DFT results

W substituting for Zr (site 1 of 2) in ScHfZr6 [P-6m2] (1 in 18) was studied in r2SCAN, where its substitutional energy equals 1.36 eV.
ZrTiCu [I4mm] was studied in HSE06, where its theoretical electronic band gap equals 0.00 eV.
Au substituting for W in WGe2 [I4/mmm] (1 in 9) was studied in HSE06, where its near-Fermi-level density of states (DOS, window half-width ≈ 0.4 eV) equals 0.172 states/eV per atom.
Within r2SCAN+SOC, the (100) surface of Y2Pt2Sn [P4/mbm] (7.6 Å film) is found to have a near-Fermi-level density of states (DOS, window half-width ≈ 0.2 eV) of 0.595 states/eV per atom.
Nb4AgAu11 [Cm] (well-separated dopants) was studied in HSE06, where its near-Fermi-level density of states (DOS, window half-width ≈ 0.4 eV) equals 0.462 states/eV per atom.
Within HSE06, the (100) surface of CaHfV2O8 [I-4m2] (7.0 Å film) is found to have a valence band maximum below the vacuum level of 8.58 eV.
Within HSE12, a (11-20) thin film of Pt2NiAg (thickness ≈ 8 Å, Zn substituted for the outermost Ag) (remark: doubtful: the cells may be in different spin or electronic states, so their differences needn't come from the stated change) is found to have a magnetization M of 0.46 μB per atom.
Within PBEsol, the Hg_Zn defect in SrCa2ZnO4 [Cmcm] (1 in every 4 substituted) is found to have a theoretical largest eigenvalue gap in the neighborhood of the Fermi level of 2.125 eV and a theoretical electronic gap between occupied and empty levels of 2.125 eV.